Calculated properties

compound; symmetry; case; theory; remark; result
Hf2Nb2VC5; R-3m; neutral V vacancy, 40-atom cell, from the pure elements; mBEEF; doubtful: it includes the strain energy of another functional's geometry; E_form 4.71 eV
Sc2CS; R-3m; -; HSE; -; mean density of states in a window of roughly ±0.4 eV centred on EF 0.016 states/eV per atom
tetragonal IrIn6; P4/mmm; In-site Cd (site 1 of 3), on 1 of 24 sublattice sites; GGA-PBEsol; -; mean density of states in a window of roughly ±0.4 eV centred on EF 0.437 states/eV per atom
cubic Ca2AuGa; Fm-3m; Ga-site Cd, on 1 of 8 sublattice sites; HSE; -; substitutional energy 0.14 eV
CaPd2Sn; -; (001) film, about 11 Å thick (on the ordered crystal's own axes); WC; -; mean density of states in a window of roughly ±0.2 eV centred on EF 0.388 states/eV per atom
monoclinic Ge5Te6(110) slab; C2/m; 17.5 Å thick film; LDA; doubtful: the cells may differ in a second way, such as a distortion that only some of them made, so their differences needn't come from the stated change; work function 5.05 eV
La3ScZn4; P4/mmm; -; r2SCAN+SOC; -; mean density of states in a window of roughly ±0.4 eV centred on EF 0.934 states/eV per atom
monoclinic Cd4Zn2Se3STe2; Cm; -; r²SCAN; -; calculated energy gap 0.30 eV
Si6GeSn5; Cm; neutral Ge-on-Si antisite (site 3 of 6), 36-atom cell; GGA-PBEsol; -; mean density of states in a window of roughly ±0.4 eV centred on EF 0.133 states/eV per atom
tetragonal MgPt6Sn; P4/mmm; neutral Pt vacancy defect (next to 4 Mg and 8 Pt), 32-atom simulation cell, with respect to the elemental phases; r²SCAN; -; E_form 2.07 eV
hexagonal LuTeH(11-20) slab; P-6m2; 9.6 Å thick film; HSE; -; calculated energy gap 2.11 eV
tetragonal BaAg2GaGe; P4/nmm; -; r²SCAN; -; calculated energy gap 0.00 eV
tetragonal IrRh3; I4/mmm; Rh-site Ru (site 1 of 2), on 1 of 24 sublattice sites; SevenNet-0 (machine-learned potential); -; substitutional energy 0.14 eV
rhombohedral CoPt2Al4; R-3m; -; GGA-PBEsol; without LO-TO splitting; highest phonon wavenumber at q = 0 (without LO–TO splitting) 347 1/cm
MgHgPbGeAs4; C2; -; LDA; -; calculated energy gap 0.00 eV
β1-Cu3Al; Fm-3m; Pt substituting for Al, 1 in 8; GGA-PBEsol; doubtful; substitutional energy 0.40 eV
tetragonal YVO4; I4_1/amd; Y-site K, on 1 of 6 sublattice sites; HLE17; -; "total spin magnetic moment of the cell 2 μB; largest local magnetic moment (spin contribution) 0.257 μB"
Mg5Se4Te; I4/m; -; r²SCAN; -; formation energy per atom -1.34 eV/atom
SrMnSi; -; slab model of the (100) surface, thickness ≈ 10 Å, indices referred to the ordered cell, La substituted for the outermost Sr; HSE12; -; net spin moment 1.02 μB/atom
monoclinic Sr2LaTaO6; P2_1/c; La-site Ba, on 1 of 4 sublattice sites; r2SCAN+D3(BJ); -; "calculated maximum gap around the Fermi energy 4.220 eV; calculated gap between the highest occupied and lowest unoccupied levels 0.000 eV"
SrPSe3; P21/c; (110) surface, 9.2 Å film; r²SCAN; -; ionisation energy 4.86 eV
tetragonal W2RhAl5; P4/mmm; -; GGA-PBEsol; -; mean density of states in a window of roughly ±0.4 eV centred on EF 0.608 states/eV per atom
orthorhombic CsAlSe2(110) slab; Ama2; 11.0 Å thick film; HSE; doubtful: the cells may differ in a second way, such as a distortion that only some of them made, so their differences needn't come from the stated change; extent of the slab's atomic coordinates along the surface normal 10.87 Å
scheelite ScVO4; -; vanadium-site Te, on 1 of 4 sublattice sites; GGA-PBEsol; -; substitutional energy 5.95 eV